According to mBEEF, a (010) slab of NbW2Mo3 intermetallic [Cmmm] (slab thickness = 9.5 Å) has a mean density of states in a window of roughly ±0.2 eV centred on EF of 1.425 states/eV per atom. According to HSE06, a (010) slab of CsKPt2O4 (cesium potassium platinum oxide) [Amm2] (slab thickness = 7.6 Å) has a mean density of states in a window of roughly ±0.2 eV centred on EF of 0.403 states/eV per atom.